{"compound": "SnSi5C6", "space_group": "P3m1", "method": "SevenNet-l3i5 (machine-learned potential)", "volume per atom [Å3/atom]": 11.4}
{"compound": "WVSb2", "space_group": "P-6m2", "method": "PBE", "formation enthalpy [eV/atom]": 0.36}
{"compound": "IrPt2Ni5Si8", "space_group": "Pm", "system": "+2.4% biaxial strain parallel to (001), zero out-of-plane strain", "method": "LDA", "DOS within ~0.4 eV of E_F [states/eV per atom]": 0.282}
{"compound": "C15 NbCo2", "space_group": "Fd-3m", "method": "PBE", "formation enthalpy [eV/atom]": -0.16, "experiment": "formation enthalpy = -13.7 kcal/mol, or -0.198 eV/atom (298 K)"}
{"compound": "AlInN2", "space_group": "R-3m", "method": "PBEsol", "static dielectric constant ε_0": 28.7}
{"compound": "AlZrCN", "space_group": "P4/mmm", "system": "+1.5% (001) biaxial strain", "method": "LDA", "DOS within ~0.2 eV of E_F [states/eV per atom]": 0.255}
{"compound": "YMnS3", "space_group": "P6_3/mmc", "method": "PBE", "volume per atom [Å3/atom]": 22.2}
{"compound": "K2GeF6", "space_group": "P-3m1", "system": "+0.75% uniaxial strain along [0001]", "method": "HSE06@PBE", "theoretical band gap [eV]": 8.45}
{"compound": "ScGaO3", "space_group": "Cm", "system": "on the lattice of InGaO3", "method": "PBE", "mean nearest-neighbour (NN) spacing [Å]": 1.980, "average distance from the Sc site to the atoms in its nearest-neighbour shell [Å]": 2.105}
{"compound": "CdZnP2S6", "space_group": "C2", "system": "-2% (001) biaxial strain", "method": "HSE06@PBE", "theoretical smallest direct gap [eV]": 3.645}
{"compound": "In2Al5", "space_group": "C2/m", "system": "+1% (100) biaxial strain", "method": "LDA", "DOS within ~0.2 eV of E_F [states/eV per atom]": 0.386, "strain energy per atom [meV atom⁻¹]": 0.694, "average in-plane stress (tensile positive) [GPa]": 0.746}
{"compound": "Ba3HfTi2O9", "space_group": "P4mm", "method": "MACE-MPA-0 (machine-learned potential)", "min. optical phonon freq. at Γ (imag. as negative) [1/cm]": -268.6}